Computed values

## Gd3SbO3 in C2/m, monoclinic
SevenNet-l3i5 (machine-learned potential) results
remark: not the ground state
ΔE_f: -2.8 eV atom⁻¹